PET-MAD-S 1.6 (machine-learned potential) gives Y2Sc3N5 (C2/m) (under biaxial strain of -1.5% in the (001) plane) an energy relative to the unstrained cell of 7.290 meV/atom and a mean in-plane stress, positive in tension of -6.333 GPa.
PET-OMat-S+D3(BJ) (machine-learned potential) predicts that rutile TiO2 (P42/mnm) (-1% biaxial strain in the (001) plane) has an energy relative to the unstrained cell of 2.306 meV/atom and a mean in-plane stress, positive in tension of -3.563 GPa.
DFT (LDA) gives ordered In0.5Ga0.5ClBr (C2/m) (under biaxial strain of -1% in the (100) plane) an energy relative to the unstrained cell of 0.988 meV/atom and a mean in-plane stress, positive in tension of -0.649 GPa.
DFT-PBE predicts that alpha-NaAlO2 (under biaxial strain of -2.4% in the (0001) plane) has an energy relative to the unstrained cell of 14.96 meV/atom and a mean in-plane stress, positive in tension of -10.35 GPa.
PET-OMAD-S (machine-learned potential) predicts that HfSnSi2O8 (P2) (under biaxial strain of +1% in the (010) plane) has an energy relative to the unstrained cell of 1.704 meV/atom and a mean in-plane stress, positive in tension of 2.472 GPa.
PBE+D3(BJ) gives TiSnS3Te (P3m1) (-0.5% biaxial strain in the (0001) plane) an energy relative to the unstrained cell of 0.579 meV/atom and a mean in-plane stress, positive in tension of -0.676 GPa.
DFT-PBEsol gives Ba3ZrTi2O9 (Cmm2) (under biaxial strain of +0.8% in the (100) plane) an energy relative to the unstrained cell of 1.354 meV/atom and a mean in-plane stress, positive in tension of 2.200 GPa.
PET-OMat-S (machine-learned potential) predicts that Al8AsPSb6 (Amm2) (+5.4% shear strain between [001] and [100]) has an energy relative to the unstrained cell of 9.974 meV/atom and a shear stress of 2.121 GPa.
MACE-MPA-0+D3(BJ) (machine-learned potential) predicts that Sr3HfTi2O9 (P4/mmm) (under biaxial strain of +1.6% in the (110) plane) has an energy relative to the unstrained cell of 6.896 meV/atom and a mean in-plane stress, positive in tension of 5.283 GPa.
DFT (r2SCAN) predicts that ZnS (P3m1) (uniaxially strained by +1.6% along [1-100]) has an energy relative to the unstrained cell of 1.506 meV/atom and a uniaxial stress, positive in tension of 1.610 GPa.
DFT-PBE gives Al2S3 (R-3c) (+3% equibiaxial strain in (0001), other strain components zero) an energy relative to the unstrained cell of 21.72 meV/atom and a mean in-plane stress, positive in tension of 6.264 GPa.
optB86b-vdW gives Pb2CdSn3Te6 (P4/mmm) (uniaxially strained by +1% along [110]) an energy relative to the unstrained cell of 1.090 meV/atom and a uniaxial stress, positive in tension of 1.101 GPa.
CHGNet 0.3.0 (machine-learned potential) gives VNbMo2O10 (P4mm) (under +3.6% shear between [001] and [100]) an energy relative to the unstrained cell of 1.278 meV/atom and a shear stress of 0.766 GPa.
DFT (LDA) predicts that TiAsCl (P3m1) (under biaxial strain of -0.5% in the (0001) plane) has an energy relative to the unstrained cell of 0.426 meV/atom and a mean in-plane stress, positive in tension of -0.711 GPa.
DFT-PBE gives ordered Ga0.5Al0.5P (R3m) (under biaxial strain of +1.2% in the (0001) plane) an energy relative to the unstrained cell of 3.434 meV/atom and a mean in-plane stress, positive in tension of 2.123 GPa.
MACE-MPA-0 (machine-learned potential) predicts that GeSi2 (I-4m2) (under biaxial strain of +0.5% in the (001) plane) has an energy relative to the unstrained cell of 0.393 meV/atom and a mean in-plane stress, positive in tension of 0.591 GPa.
DFT-PBEsol predicts that hexagonal GaN (under biaxial strain of +1.5% in the (0001) plane) has an energy relative to the unstrained cell of 6.471 meV/atom and a mean in-plane stress, positive in tension of 6.081 GPa.
PBE0 gives ordered Ge0.8Si0.2 (Imma) (under biaxial strain of -2.25% in the (010) plane) (remark: doubtful: it includes the strain energy of another functional's geometry) an energy relative to the unstrained cell of 9.046 meV/atom.
PET-MAD-S 1.6+D3(BJ) (machine-learned potential) predicts that ordered ZnS0.2Se0.8 (R3m) (under biaxial strain of +0.5% in the (0001) plane) has an energy relative to the unstrained cell of 0.445 meV/atom and a mean in-plane stress, positive in tension of 0.662 GPa.
MACE-MPA-0 (machine-learned potential) predicts that a two-dimensional crystal of Hf2PtS5Se (uniaxial strain of -1% in the sheet plane, transverse to the shortest primitive vector) has an energy relative to the unstrained cell of 0.540 meV/atom and a uniaxial stress, positive in tension of -0.450 N/m.
MEAM (force field) predicts that bcc Fe (Im-3m) (under biaxial strain of +1.5% in the (111) plane) has an energy relative to the unstrained cell of 5.971 meV/atom and a mean in-plane stress, positive in tension of 5.286 GPa.
PET-OMat-S (machine-learned potential) gives EuPd2Sn2 (P4/nmm) (under biaxial strain of -1.5% in the (100) plane) an energy relative to the unstrained cell of 3.233 meV/atom and a mean in-plane stress, positive in tension of -1.509 GPa.
DFT-PBEsol gives ordered Sn0.0625Ge0.1875Si0.75 (R3m) (+1.5% equibiaxial strain in (0001), other strain components zero) an energy relative to the unstrained cell of 5.725 meV/atom and a mean in-plane stress, positive in tension of 2.850 GPa.
MACE-MPA-0 (machine-learned potential) predicts that ordered CuTe0.5Se0.5 (P-6m2) (under biaxial strain of -1% in the (0001) plane) (remark: doubtful: it relaxed to a cell whose proportions differ from the given one's by over 8%) has an energy relative to the unstrained cell of 0.830 meV/atom and a mean in-plane stress, positive in tension of -0.699 GPa.